First-principles data

[MACE-MPA-0+D3(BJ) (machine-learned potential)] LiScNiGe (F-43m): Voigt–Reuss–Hill shear modulus = 85.16 GPa, Hill-averaged Young's modulus = 206.6 GPa, elastic constant C11 = 197.5 GPa, elastic constant C12 = 81.01 GPa, elastic constant C44 = 109.9 GPa, polycrystalline Poisson's ratio ν (Hill average) = 0.213